DFT results

DFT-LDA gives tetragonal O₆TeW (P4/mmm, #123) an average volume per atom of 13.5 Å³ per atom.